DFT results

Q: What does optB88-vdW//r²SCAN+rVV10 give for H2 adsorbed on Mo(CO)5* on a-Ta2O5 (4.7 OH/nm², formed via Mo(CO)6 → Mo(CO)5* + CO) (1.27 nm² of surface per supercell) (remark: not checked against measurements; one patch of a glass that a learned potential made; the slab has a lower form)?
A: The ΔE_ads for the molecularly adsorbed state (negative = stable) is -0.16 eV.